Simulation summary

formula  case  functional  remark  result
Si dangling bond (three C back-bonds) near the nitrided SiO2/4H-SiC(0001) and (000-1) interfaces  0.7 Å into the 4H-SiC from interface 1, the Si face, (0001), of 4H-SiC against nitrided SiO2, total charge 0, reaction: Si-H + H2O → Si-OH + H2  RPBE + transition-state theory with a kT/h prefactor  one path at one site in one model; not checked against measurements  log10 of the zero-point-corrected forward rate per second (at 125 °C) -3.3; log10 of the zero-point-corrected forward rate per second (at 400 °C) 3.6; log10 of the zero-point-corrected reverse rate per second (at 125 °C) -23.7; log10 of the zero-point-corrected reverse rate per second (at 400 °C) -8.5
O_3≡Si• defect near the SiO2/Si(001) interface (model 4)  3.8 Å into the amorphous SiO2 from interface 1, total charge 0, reaction: Si• + H2 → Si-H + H  r2SCAN+rVV10 + transition-state theory with a kT/h prefactor  one path at one site in one model; the same calculation in HSE06 missed its lab check  log10 of the zero-point-corrected forward rate per second (at 125 °C) 9.3; log10 of the zero-point-corrected forward rate per second (at 400 °C) 11.0